Simulation summary

ordered RaHf0.75Ti0.25O3 [P4/mmm], carriers: holes; HSE; HSE06 hole effective mass along the lightest direction: 1.02 mₑ; maximum effective mass of holes over all directions with the HSE06 hybrid functional: 3.46 mₑ; assured m*_DOS,h (HSE06): 1.23 mₑ; HSE06 hole complexity factor: 0.9; assured p-type complexity factor at the HSE06 level: 0.9; HSE06 minimum direct VB1–VB2 splitting near the VBM: 0.03 eV
CdGa4As4S [R3m], carriers: holes; HSE; HSE06 hole effective mass along the lightest direction: 0.22 mₑ; maximum effective mass of holes over all directions with the HSE06 hybrid functional: 10.77 mₑ; assured m*_DOS,h (HSE06): 0.43 mₑ; HSE06 hole complexity factor: 1.5; assured p-type complexity factor at the HSE06 level: 1.5; HSE06 minimum direct VB1–VB2 splitting near the VBM: 0.16 eV
BaS3 [P-421m], carriers: holes; HSE; HSE06 hole effective mass along the lightest direction: 1.37 mₑ; maximum effective mass of holes over all directions with the HSE06 hybrid functional: 1.80 mₑ; assured m*_DOS,h (HSE06): 1.54 mₑ; HSE06 hole complexity factor: 0.9; assured p-type complexity factor at the HSE06 level: 0.9; HSE06 minimum direct VB1–VB2 splitting near the VBM: 0.04 eV
La3SnS6 [Cm], carriers: holes; HSE; HSE06 hole effective mass along the lightest direction: 0.99 mₑ; maximum effective mass of holes over all directions with the HSE06 hybrid functional: 23.14 mₑ; HSE06 density-of-states hole mass m_dh: 5.08 mₑ; assured m*_DOS,h (HSE06): 5.08 mₑ; HSE06 hole complexity factor: 2.5; assured p-type complexity factor at the HSE06 level: 2.5